Calculated properties

Formula, Space group, System, Method, Remark, Result
α-quartz silicon dioxide, #154, "platinum in an interstitial position, M_tot = 1 μ_B at q = -1, M_tot = 0 μ_B at q = -2, metastable state at q = -1", DD-r²SCAN, one charge is never the lowest (negative U); such values missed their lab check, "spectral width of the emission at T = 0 K (e⁻ capture, initial q = -1) 0.55 eV; emission FWHM at 0 K for hole capture in charge state -2 0.53 eV"
ScAu4, #87, geometry optimized at the r²SCAN level, r²SCAN+SOC, -, "specific Sharvin conductance, (001) plane 0.405 ×10¹⁵ S/m²; specific Sharvin conductance, (100) plane 0.414 ×10¹⁵ S/m²; specific Sharvin conductance, (110) plane 0.423 ×10¹⁵ S/m²; specific Sharvin conductance, (101) plane 0.432 ×10¹⁵ S/m²; specific Sharvin conductance, (111) plane 0.441 ×10¹⁵ S/m²"
HfO2 in space group Pca2₁ (No. 29), -, "coherent with the (101) plane of the polar phase at 0% biaxial strain, in its own most stable orientation", HSE06 on r²SCAN+rVV10 geometries, not checked against measurements, computed energy band gap 6.1 eV
substitutional nitrogen impurity (N_O) in an amorphous oxide of In and Ga in the atomic ratio 1:5, -, "site: O, original first shell: 3 Ga at 1.91/2.06/2.07 Å + 1 In at 2.33 Å", HISS, "a learned potential made the glass; not checked against measurements, and a related check on crystals missed; a single hole may be bound too weakly; one site in one model", correlation energy U including structural relaxation -0.39 eV
amorphous Ga-Zn oxide (Ga:Zn = 1:5), -, "Zn atom (bonded to 4 O at 1.91 to 2.02 Å) (the highest in coupling of 3 such), defect-free, quenched sample 1", LAK on r²SCAN geometries, such values missed their lab check; a learned potential made the glass, QCC C_Q for Zn-67 24.2 MHz
amorphous Al2O3 with 7.2 OH per nm², -, "reaction O-H* + MoOCl4 → O-MoOCl3* + HCl at a full inhibitor layer of acetic acid (bound by AcOH + OH* → C2H3O2* + H2O; 5.4 per nm²), less one molecule per cell,, 1.11 nm² cell, gas at 10 Pa", transition-state theory on r²SCAN+rVV10, "not checked against measurements; a surface atom is drawn up, over an unknown barrier; an unconfirmed saddle; one patch of a glass that a learned potential made; the reference layer relaxed to a lower form; the slab has a lower form; with estimated vibrations", "activation energy for reaction out of the adsorbed state from the Arrhenius equation at 400 °C 1.66 eV; log10 of the first-order pre-exponential factor for reaction of the adsorbed species in s⁻¹ at 400 °C 13.2; log10 k_fwd (k_fwd in s⁻¹, adsorbed reactant) at 400 °C 0.8; lg(k_rev/s⁻¹), T = 400 °C 10.8; base-10 logarithm of the reactive sticking coefficient, 400 °C -9.1"
gas-phase dissociative ionization e⁻ + Si(NHMe) → Si + NHMe⁺ (rearranged) + 2 e⁻, -, -, CCSD(T)//ωB97X-D3(BJ), not checked against measurements, "E_th (thermochemical, 0 K) 10.11 eV"
C2H6* → C2H5* + H* on Al/Rh-terminated RhAl(110), -, -, r²SCAN+rVV10//rev-vdW-DF2, not checked against measurements, "reaction energy relative to isolated adsorbed species, without coadsorbate interactions 0.29 eV"
Cu at the Σ11 (113)[1-10] symmetric tilt grain boundary in fcc Rh, -, "substituting for Rh, 2.78 solute atoms per nm²", LAK + Landauer transport, the same calculation in r2SCAN missed its lab check on pure metals' clean boundaries; may not be converged, ΔRA relative to the clean boundary 0.085 fΩ m²; specific resistance 0.271 fΩ m²; average reflection probability R 39.3 %; ballistic Landauer conductance per unit area 1.450 ×10¹⁵ S/m²
BHI2* dissociation to BI2* + H* at the (111) surface of copper, -, -, optB88-vdW//rev-vdW-DF2, not checked against measurements, "reaction energy relative to isolated adsorbed species, without coadsorbate interactions -0.42 eV"
amorphous In-Ga-Zn-O (In:Ga:Zn = 4:2:3), -, "O atom (bonded to 3 In and 1 Ga; 3.55 Å from the defect) at an O vacancy (charge +2; the missing O was bonded to 2 In and 1 Zn; nearest metals Zn at 2.0 Å, In at 2.4 Å, In at 2.6 Å, In at 3.1 Å and Zn at 3.1 Å)", r2SCAN, "not checked against measurements; a learned potential made the glass; without the cell's charged background, about 0.2 eV higher per unit of positive charge; with the core hole its sign may differ", "ΔE_B(O 1s, initial state) with respect to the pristine-film O average -0.02 eV; O 1s binding energy shift in the initial-state approximation, relative to the same atom without the defect 0.04 eV"
amorphous Ga2O3, -, "Ga atom (neighbours O at 1.82, 1.86, 1.92, 1.99 and 2.21 Å; nearest metal Ga at 3.09 Å; 4.5 Å from the defect) at an O vacancy (charge +1; the missing O was bonded to 3 Ga; nearest metals Ga at 1.8 Å, Ga at 1.8 Å, Ga at 2.8 Å, Ga at 3.1 Å and Ga at 3.6 Å)", LAK on r²SCAN geometries, not checked against measurements; a learned potential made the glass; the isotropic part lacks core polarization; this form is never the stable one in HSE06, ⁶⁹Ga Fermi-contact hyperfine constant 78.5 MHz; ⁶⁹Ga hyperfine tensor eigenvalue closest to zero 75.6 MHz; principal value of A(⁶⁹Ga) with the second-largest magnitude 75.8 MHz; principal ⁶⁹Ga HFCC (largest in magnitude) 84.1 MHz